{"formula": "amorphous mixed oxide of indium, gallium and zinc in the atomic proportions 3:2:1", "case": "Ga atom (with a share of the trapped electrons; neighbours O at 1.88, 1.89 and 1.98 Å; nearest metal Ga at 2.54 Å; 4.27 Å from the defect) at an O vacancy holding one H (charge -1; as H on metal; the missing O was bonded to 2 In and 2 Ga; nearest metals Ga at 1.7 Å, Ga at 1.9 Å, In at 2.9 Å, In at 3.4 Å and In at 3.4 Å)", "xc": "r2SCAN meta-GGA", "remark": "not checked against measurements; a learned potential made the glass; it may ionize in a larger cell; metals trap two of the electrons, and in HSE06 such forms are almost never as stable as charge +1; includes a lasting rearrangement of the glass; without the cell's charged background, about 0.2 eV higher per unit of positive charge; with the core hole its sign may differ", "initial-state ΔBE(Ga 1s) vs. the Ga mean in the defect-free film [eV]": 0.01, "initial-state gallium 1s core-electron binding energy minus that of the same atom without the defect [eV]": 0.45}
{"formula": "reaction Rh(hfac)(CO)2* → Rh(CO)2* + hfac* on Rh(111) precovered with 2.5 CH3 per nm²", "case": "1.57 nm² cell, hfac: hexafluoroacetylacetonate", "xc": "optB88-vdW//rev-vdW-DF2", "remark": "the same calculation in rev-vdW-DF2 missed its lab check on clean surfaces' barriers; the barrier may be too high, as the path starts above the reactants' lowest state; the search may have missed a lower arrangement of the layer", "activation barrier relative to the adsorbed reactant [eV]": 0.87, "saddle-point energy with respect to the gaseous reactant [eV]": -2.80, "transition-state energy relative to that on the clean surface, both referenced to the gas phase [eV]": -0.28}